* Ca4HfPtO8 (P2/m): HSE06 hybrid DFT theoretical E_gap 3.0 eV
* MgCd3Se3Te (P3m1): MACE-MPA-0 (machine-learned potential) ΔHf -0.7 eV/atom
* Ti3Mo3Al2 (R32), Mo-site Pb, 1 in 12: HSE06 hybrid DFT density of electronic states g(E) within roughly 0.4 eV on either side of the Fermi level 0.656 states/eV per atom
* Rb2Na2MgCd3Bi4 (Fmm2): DFT (PBEsol) shear modulus (VRH average) 8.19 GPa, Young's modulus (Voigt–Reuss–Hill average) 21.22 GPa, frequency of the highest optical mode at Γ in the computed cell 213.0 cm^-1, ΔH_mix relative to RbNaMg2Bi2 (P4mm) and RbNaCd2Bi2 (P4mm) -3.742 meV atom⁻¹, Voigt-Reuss-Hill Poisson ratio ν_VRH 0.296, vL (polycrystal) 2.183 km s⁻¹
* Ba2UCu2Se5 (C2/m), I substituting for Se (site 3 of 3), 1 in 15: TASK M_tot per cell 7 μ_B, largest local spin magnetic moment μ_spin 2.450 μ_B
* (11-20)-oriented HfInSe2 surface (R3m), 7.2 Å film: DFT (PBEsol) average nearest-neighbor distance 2.647 angstrom, extent of the slab's atomic coordinates along the surface normal 6.090 angstrom, smallest interatomic separation 2.526 angstrom
* ZrTi2SiO8 (Cmmm), neutral O vacancy (next to 1 Si and 2 Ti), 48-atom cell: r2SCAN meta-GGA (remark: doubtful) largest local spin magnetic moment μ_spin 0.360 μ_B
* Mg2Ag3In (Cmmm), neutral Ag vacancy (next to 6 Ag, 3 In and 5 Mg), 36-atom cell, from the pure elements: DFT (PBEsol) formation energy E_f 0.5 eV
* Cr3As (Pm-3n), neutral C interstitial, 32-atom cell: DFT (PBEsol) density of electronic states g(E) within roughly 0.4 eV on either side of the Fermi level 0.917 states/eV per atom
* YPdGa2 (Cmcm): r²SCAN+D3(BJ) ΔHf -0.9 eV/atom
* MgMnPd6 (I4mm), (100) surface, 9.7 Å film: HSE06 hybrid DFT (remark: doubtful: it includes the strain energy of another functional's geometry) surface formation energy 1.4 J/m^2
* Co3Pd2CuSe8 (R3m), Pt substituting for Pd (4-fold site), 1 in 4: SOGGA (remark: doubtful: it includes the strain energy of another functional's geometry) substitutional energy 0.3 eV
* Hf3Zr2Se7Te3 (P3m1), Se-site P (site 6 of 7), 1 in 21: MS-B86bl (remark: doubtful: it includes the strain energy of another functional's geometry) substitutional energy 1.4 eV
* Ba2AuZn3 (Fmmm): DFT (PBEsol) density of electronic states g(E) within roughly 0.4 eV on either side of the Fermi level 0.651 states/eV per atom
* (001)-oriented Rb2VSe5 surface (C2), 4.9 Å film: HISS (remark: not the ground state; doubtful: this k-mesh is coarse for a metal) electron affinity (EA) 2.4 eV
* Cd3Zn3Te2S2Se2 (Cm): HSE06 hybrid DFT ΔH_mix relative to Cd3Zn3S4Se2 (Cm) and Cd3Zn3Te4Se2 (Cm) 21.00 meV atom⁻¹
* ZnSn2Bi (R3m), (11-20) surface, 4.4 Å film: HSE06 hybrid DFT (remark: doubtful) density of electronic states g(E) within roughly 0.2 eV on either side of the Fermi level 0.134 states/eV per atom
* Ag2SiSeTe2 (Cmc21), (010) surface, 3.7 Å film: HISS theoretical minimum direct energy gap 2.794 eV
* Hf2SnS4Se2 (Cm), neutral Hf vacancy (site 1 of 2), 27-atom cell: HSE06+D3(BJ) theoretical widest DOS gap near the Fermi level EF 1.227 eV, theoretical ε(lowest unoccupied) − ε(highest occupied) 0.210 eV
* Sm3SbO3 (C2/m): DFT (PBEsol) smallest interatomic separation 2.231 angstrom
* WIrRh2 (Amm2), W-site Mo (site 2 of 2), 1 in 8: r2SCAN meta-GGA substitutional energy 0.1 eV
* LaIn2Sn (P4/mmm), Si substituting for In, 1 in 16: DFT (PBEsol) density of electronic states g(E) within roughly 0.4 eV on either side of the Fermi level 0.512 states/eV per atom
* L12 MnPt3 (Pm-3m), Pt-site Li, 1 in 24: HSE06 hybrid DFT (remark: doubtful: it includes the strain energy of another functional's geometry) substitutional energy -0.2 eV
* ThPtIn (P-62m), neutral Th-on-In antisite, 27-atom cell, from the pure elements: r²SCAN+D3(BJ) formation energy E_f 1.7 eV